α-cristobalite SiO₂(101) surface with 4.9 single silanol groups per nm², Zr atom (in C9H17N2O3Zr; bonded to 2 N and 3 C, and to O of the surface) of the adsorbed product of the step O-Zr(C5H5)(NMe2)2* + O3 → O-Zr(NMe2)2(C5H5O3)* (earlier: ZrCp(NMe2)3 binds at O-H and loses NMe2 as HNMe2), coverage = 0.61/nm2; HSE06 ΔSCF on r2SCAN+rVV10 geometries (remark: not checked against measurements; the product may have lower forms; less sure for a transition metal in a compound); shift in Zr 3d5/2 binding energy from Zr bonded to 3 N and 5 C in gas-phase ZrCp(NMe2)3: 0.67 eV
GeH4 adsorbed on bare InP(110), coverage 0.68 per nm², intact; r2SCAN+rVV10; shortest H(adsorbate)-In(surface) bond length: 2.30 Å; maximum change in Ge–H bond length upon adsorption: 0.029 Å
reaction Ni(iPr-amd)2* → Ni(iPr-amd)* + iPr-amd* on Al/Ni-terminated NiAl(110) precovered with 3.0 C2H5 per nm², 1.64 nm² cell, iPr-amd: N,N'-diisopropylacetamidinate; RPBE//rev-vdW-DF2 (remark: the surface itself rearranges; any barrier to entering the layer is left out; DFT didn't follow the whole path); apparent activation energy relative to the gas-phase reactant: 3.16 eV
monoclinic HfO2 [P21/c], Ti on Hf's site next to interstitial N, net spin 0 μB at charge +1 and 1 μB at charge 0, in a metastable form at charge +1; DD-r2SCAN + one-dimensional multiphonon theory with HSE06 coupling (remark: a lower electronic state was found; one charge is never the lowest (negative U); the host also self-traps holes; depends on where the coupling is taken; such values missed their lab check badly, and real capture can be far faster); hole-capture cross section of the 0 charge state at 300 K, direct multiphonon process: 5.5e-16 cm²
added Ca atom in a-Si₂N₂O, averaged over the lowest-energy site in each cell; PBEsol on r2SCAN geometries (remark: not checked against measurements; a learned potential made the glass; the guest binds to a flaw of the glass in some cells; a charge between them is left out, as it didn't stay on the guest); trap level E_t − E_v (0/+2): 1.23 eV
wurtzite AlN [P6₃mc, No. 186], hafnium replacing aluminum paired with carbon replacing nitrogen (Hf_Al–C_N), charge -1, spin 1/2, about Cs symmetry, nucleus: Hf with 1 C at 2.05 Å and 3 N at 2.06 to 2.14 Å, part of the defect and with the most spin; HSE; ∫(ρ↑ − ρ↓) dV over the atom's Voronoi cell: 0.277 electrons; s-projected spin magnetization within the atom's PAW sphere: 0.003 electrons; N_p↑ − N_p↓ in the atom's PAW sphere: 0.013 electrons; d contribution to the site's PAW-sphere spin magnetisation: 0.154 electrons
Al vacancy with 2 added H atoms near the amorphous Al₂O₃/amorphous InGaZnO₄ interface, a-Al₂O₃ side of interface 1, d = 1.8 Å; HSE (remark: one site in one model; includes a wider rearrangement of the stack; not checked against measurements); DFT reaction energy of passivation against H₂ molecules, E_F at mid-gap in amorphous InGaZnO₄ (negative values exothermic): -5.75 eV
slab of GaN(10-10) with one OH adsorbed at each top-layer Ga site and one H at each top-layer N site, etch step *NH + HF(g) → F (on 1 Ga) + *NH-H (HF splitting its H-F bond), computational cell spanning 0.99 nm² in the surface plane; HSE06-D3(BJ)//r2SCAN+rVV10 (remark: not checked against measurements); pre-reaction adsorption energy (negative = favorable): -0.78 eV; ΔE (separated reactants → product): 0.84 eV
O diffusion along the coherent interface of Cu(111) with two sheets of h-BN, 1:1 coincidence cell, rotation angle 0°, BN strained by 0.7% and 0.7%; r2SCAN+rVV10 (remark: the same calculation in r2SCAN missed its lab check; an idealized interface); O_i migration barrier, [-101] direction: 0.61 eV; O_i migration barrier, [1-21] direction: 0.61 eV
a-In–Ga–Zn–O with cation ratio In:Ga:Zn = 1:1:4, Zn atom (bonded to 4 O and 1 H; to 4 O without the defect; 1.71 Å from the defect) at an O vacancy with one H 3.0 Å away (charge -1; as H on metal; the missing O was bonded to 1 In and 2 Zn; the metals nearest to the vacant site are In at 1.5 Å, Zn at 1.7 Å, Zn at 2.6 Å, Ga at 3.1 Å and Zn at 3.1 Å); LAK on r2SCAN geometries (remark: such values missed their lab check; a learned potential made the glass; metals trap two of the electrons, and in HSE06 such forms are almost never as stable as charge +1; the sign means little, as η is near 1); ⁶⁷Zn quadrupolar coupling constant C_Q: -11.7 MHz
hydrogenated amorphous silicon carbide (SiC:H) with 42% H (modelled as Si40C44H60), reaction Si-C + CH3OH → Si-OCH3 + H-C of one molecule with one Si-C bond, at one 1.89 Å bond picked as typical, with the attacked Si bonded to 4 C, and the leaving C to 2 H and 2 Si at angles of 105°, 107° and 115° to the bond, at the transition state; r2SCAN+rVV10 (remark: the glass is a bond-switching model; the highest of 2 saddles; a higher saddle may lie on the way); net atomic charge on the attacked Si (Bader): 2.61 e; Bader charge on the leaving C atom: -0.69 e; Bader effective charge of the O atom originating from the molecule: -1.28 e; q_Bader(transferred H): 0.04 e
bare rutile TiO2(110), F atom (bonded to 3 Ti of the surface) of reacted MoF6 (split into F4MoO (with O from the slab, on O and Ti) and 2 × F (on Ti)), coverage 0.87 per nm²; PBEsol ΔSCF on r2SCAN+rVV10 geometries (remark: not checked against measurements; other products may be lower); ΔBE(F 1s) vs. F bonded to Mo in MoF₆(g): -1.88 eV
AlH(CH3)Cl adsorbed on Al/Cu-terminated η2-CuAl(001) (axes b < c < a); optB88-vdW//rev-vdW-DF2 (remark: the same calculation in rev-vdW-DF2 missed its lab check on binding energies); harmonic ΔG_ads at 200 °C, 10 Pa: -0.73 eV; harmonic ΔG_ads at 300 °C, 10 Pa: -0.46 eV; harmonic ΔG_ads at 400 °C, 10 Pa: -0.20 eV
a single Ta adatom on Cu(100) under 3% of biaxial compression; transition-state theory on PBEsol with r2SCAN+rVV10's prefactor (remark: not checked against measurements; functionals disagree on its spin; the prefactor is assumed, and may be tenfold off); site-exchange rate per path with a top-layer atom, 25 °C: 12 s⁻¹; site-exchange rate per path with a top-layer atom, 100 °C: 2300 s⁻¹; site-exchange rate per path with a top-layer atom, 250 °C: 920000 s⁻¹; site-exchange rate per path with a top-layer atom, 400 °C: 2.5e+07 s⁻¹
HfZrO₄ [Pc, No. 7], yttrium replacing zirconium paired with tantalum replacing hafnium (Y_Zr–Ta_Hf), polar orthorhombic phase, Hf and Zr in alternate (001) planes, charge -1, spin 1/2, about C1 symmetry, nucleus: O with 1 Ta at 2.09 Å, 2 Zr at 2.13 to 2.25 Å and 1 Hf at 2.28 Å, 2.09 Å from the atom with the most spin; HSE; isotropic ¹⁷O hyperfine constant A_iso: 2.22 MHz; anisotropic ¹⁷O hyperfine coupling constant b (A∥ = a + 2b): -2.69 MHz; ¹⁷O C_Q: -1.57 MHz; η: 0.62; ∫(ρ↑ − ρ↓) dV over the atom's Voronoi cell: 0.025 electrons; N_p↑ − N_p↓ in the atom's PAW sphere: 0.001 electrons
the aqueous cleavage of the Si-Si bond of SiH2-Si on an edge of a ten-atom cage cut from silicon and capped with H, as on a (100) face (a cluster model of silicon) by water (helped by H3PO4), 3 further explicit waters, etchant at 1 mol/L, an alternative to the lowest path found, direct path with no adduct; r2SCAN-D4/SMD//B3LYP-D4 (remark: this method missed its lab check); free energy of activation ΔG_act (25 °C, max. rise from reactants or any prior minimum): 129.6 kJ mol⁻¹
rutile GeO₂, iron replacing germanium (Fe_Ge), charge 0, spin 1, about D2h symmetry, nucleus: O with 3 Ge at 1.87 to 1.93 Å, 4.31 Å from the atom with the most spin, mean of 2 alike; r2SCAN on HSE06 geometries (remark: in a test radical the isotropic part was over 25% off the all-electron value); isotropic ¹⁷O hyperfine constant A_iso: 0.33 MHz; anisotropic ¹⁷O hyperfine coupling constant b (A∥ = a + 2b): 0.21 MHz
gas-phase reaction CuI + CH₃CH(CH₃)OH → Cu(CH₃CH(CH₃)O) + HI; collision-limit rate theory on PBE0-D3(BJ)//ωB97X-D3(BJ) (remark: the same calculation in ωB97M-V missed its lab check on rates; no saddle was found, and the real rate may be far lower; the pair may be trapped as a complex); log10 of an upper limit on the rate constant (cm³ molecule⁻¹ s⁻¹) at 100 °C in the high-pressure limit: -33.5; log10 of an upper limit on the rate constant (cm³ molecule⁻¹ s⁻¹) at 200 °C in the high-pressure limit: -28.6; log10 of an upper limit on the rate constant (cm³ molecule⁻¹ s⁻¹) at 300 °C in the high-pressure limit: -25.4; log10 of an upper limit on the rate constant (cm³ molecule⁻¹ s⁻¹) at 400 °C in the high-pressure limit: -23.1
a-InGaO (In:Ga = 1:2), Ga atom (bonded to 4 O; 3.84 Å from the defect) at an O vacancy holding one H (charge -1; as H on metal; the missing O was bonded to 3 Ga; nearest metals Ga at 1.6 Å, In at 2.2 Å, Ga at 2.3 Å, Ga at 2.9 Å and Ga at 3.4 Å); r²SCAN (remark: not checked against measurements; a learned potential made the glass; metals trap two of the electrons, and in HSE06 such forms are almost never as stable as charge +1; without the cell's charged background, about 0.2 eV higher per unit of positive charge; with the core hole its sign may differ); initial-state ΔBE(Ga 1s) vs. the Ga mean in the defect-free film: -0.31 eV; initial-state gallium 1s core-electron binding energy minus that of the same atom without the defect: -0.23 eV
a-GaZnO (Ga:Zn = 1:1), H atom (neighbours Ga at 1.56 Å (which has 2 O), Ga at 1.96 Å (4 O); nearest O at 2.30 and 2.50 Å) at an O vacancy with one H 2.5 Å away (charge 0; as H on metal; the missing O was bonded to 1 Ga and 2 Zn; the metals nearest to the vacant site are Ga at 1.6 Å, Zn at 1.7 Å, Zn at 2.3 Å, Ga at 3.2 Å and Ga at 3.4 Å); HSE06 on r2SCAN geometries (remark: not checked against measurements; a learned potential made the glass; this form is never the stable one in HSE06); isotropic hyperfine coupling a_iso(¹H): 150 MHz; smallest-magnitude principal value of the ¹H hyperfine tensor: 148 MHz; middle eigenvalue of the ¹H hyperfine matrix (ordered by magnitude): 150 MHz; largest-magnitude principal value of the ¹H hyperfine tensor: 153 MHz
hafnon (HfSiO₄), silicon on the hafnium site paired with silicon on the hafnium site (Si_Hf–Si_Hf), charge +3, spin 3/2, about C1 symmetry, nucleus: Si with 4 O at 1.60 to 1.67 Å, part of the defect, 4.03 Å from the atom with the most spin; HSE (remark: the isotropic part lacks core polarization); ²⁹Si principal hyperfine coupling constant (smallest in magnitude): -0.25 MHz; ²⁹Si principal hyperfine coupling constant (intermediate in magnitude): 0.26 MHz; ²⁹Si HF tensor principal value A_ii (largest in magnitude): 0.30 MHz
Rh(hfac)(CO)2 adsorbed on Rh(100), hfac: hexafluoroacetylacetonate; RPBE//rev-vdW-DF2 (remark: the same calculation in rev-vdW-DF2 missed its lab check on binding energies); harmonic ΔG_ads at 200 °C, 10 Pa: 0.12 eV; harmonic ΔG_ads at 300 °C, 10 Pa: 0.43 eV; harmonic ΔG_ads at 400 °C, 10 Pa: 0.75 eV
GeSi3 [P-4m2], Ni on Si's site, an ordered alloy, on the 1c site with 4 Si neighbours at a mean 2.36 Å; DD-RSH-CAM (remark: this charge state isn't settled); minimum Ni–Si interatomic distance in charge state +1: 2.40 Å; Ni displacement from the ideal lattice site, charge state +1: 0.19 Å
a-InGaO (In:Ga = 2:1), O atom (neighbours Ga at 1.88 Å (which has 4 O), In at 2.27 Å (5 O), In at 2.28 Å (6 O), In at 2.30 Å (6 O)), defect-free, melt-quenched sample 5, broadened by 1 eV, energy scale aligned to the experimental peak of ZnO; r2SCAN with half a core hole (remark: such values missed their lab check; a learned potential made the glass); rising-edge energy at 0.25 Mb in the O K-edge absorption spectrum: 532.03 eV; spectral centroid E_c of the oxygen K-edge absorption in the range 528 to 548 eV: 538.42 eV; oxygen K-edge absorption peak energy (1st of 2 peaks): 534.1 eV; O K-edge NEXAFS peak energy (2nd peak out of 2): 538.1 eV